1. Cr₂Ta₄C₃P₃ (C2/c): r²SCAN formation energy -0.63 eV/atom